Computed values

* a-InGaZnO4 (low density, 5.53 g/cc), 13 O atoms (those within 4 Å of the defect) at an O vacancy holding one H (charge +1; as H on metal; the missing O was bonded to 4 In; nearest metals In at 2.2 Å, In at 2.3 Å, In at 2.5 Å, In at 2.5 Å and Ga at 3.5 Å): r²SCAN (remark: not checked against measurements; a learned potential made the glass; without the cell's charged background, about 0.2 eV higher per unit of positive charge) mean O 1s binding energy shift in the initial-state approximation, relative to the same atoms without the defect 0.19 eV